First-principles data

When the intermediate in the aqueous cleavage of the Si-F bond of SiH3-F by OH⁻ (3 further explicit waters, etchant at 1 mol/L, associative path; at this point: adduct) is calculated with B3LYP-D4/C-PCM, the internuclear distance of the scissile Si–F bond to the leaving group is 1.780 angstrom, the Si–O distance to the incoming group is 1.850 angstrom and the new bond–leaving group bond angle is 177 °.
When the MoOF4···cyclo[OSiH2OSiH2OSiH2] reactant complex leading to MoO(OSiH2OSiH2OSiH2F)F3 in the gas phase (singlet; second reactant: a molecular model of a siloxane ring of three Si; surface modeled: silica) is calculated with ωB97X-D3(BJ), the separation of the silicon and fluorine atoms between which the reaction forms a bond is 2.79 angstrom and the Mayer bond order of the Si–F bond formed in the reaction is 0.03.
We ran ωB97X-D3(BJ) on the transition state of the gas-phase abstraction reaction between SiF4 and CH3 to give SiF3 and CH3F (doublet path) and found that its interatomic distance R(Si-F) of the cleaving bond is 1.82 angstrom, its Mayer bond order of the breaking Si–F bond is 0.55, its bond-forming C···F distance is 1.70 angstrom and its Mayer bond order of the developing carbon–fluorine bond is 0.40.
When the IrF6 + SiH2I2 → IrF5I + SiH2FI TS (ligand exchange, gas phase) (quartet path, step 2 of 2) is calculated with ωB97X-D3(BJ), the separation of the silicon and fluorine atoms between which the reaction forms a bond is 1.64 angstrom and the Mayer bond order of the Si–F bond formed in the reaction is 0.89.
We ran B3LYP-D4/C-PCM on the second transition state in the aqueous cleavage of the Si-F bond of Si(OH)3-F by NH3 (3 further explicit waters, etchant at 1 mol/L, associative path; at this point: Si-F breaks) and found that its internuclear distance of the scissile Si–F bond to the leaving group is 2.469 angstrom and its magnitude of the unstable-mode frequency is 95 cm⁻¹.
When the first intermediate in the aqueous cleavage of the Si-F bond of SiH2(SiH3)-F (a cluster model of silicon after a halogen's etch) by water (3 further explicit waters, in pure water, associative path; at this point: adduct) is calculated with B3LYP-D4/C-PCM, the internuclear distance of the scissile Si–F bond to the leaving group is 1.695 angstrom, the Si–O distance to the incoming group is 2.249 angstrom and the new bond–leaving group bond angle is 175 °.
When the transition state of the gas-phase reaction MoF6 + Si(CH3)(OSiH3)3 → Mo(CH3)F5 + SiF(OSiH3)3 (singlet path; second reactant: a molecular model of a methyl; surface modeled: a low-k organosilicate) is calculated with ωB97X-D3(BJ), the bond-forming Si···F distance is 2.00 angstrom and the Mayer bond order of the developing silicon–fluorine bond is 0.36.
We ran ωB97X-D3(BJ) on gaseous SiFClBr⁻ (singlet, anion of: bromochlorofluorosilyl radical) and found that its d(Si–F) is 1.653 angstrom, its d(Si–Cl) is 2.201 angstrom, its d(Si–Br) is 2.406 angstrom, its Br–Si–Cl angle is 97 °, its Br–Si–F angle is 96 ° and its Cl–Si–F angle is 97 °.
We ran ωB97X-D3(BJ) on the IrF6 + SiCl4 → IrClF5 + SiCl3F TS (ligand exchange, gas phase) (quartet path, step 2 of 2) and found that its separation of the silicon and fluorine atoms between which the reaction forms a bond is 1.60 angstrom and its Mayer bond order of the Si–F bond formed in the reaction is 1.04.
When gaseous SiF2I2⁺ (doublet, cation of: difluorodiiodosilane) is calculated with ωB97X-D3(BJ), the centre-to-ligand Si–F distance is 1.555 angstrom, the centre-to-ligand Si–I distance is 2.405 angstrom, the ∠F–Si–F is 112 °, the F–Si–I angle is 114 ° and the ∠I–Si–I is 85 °.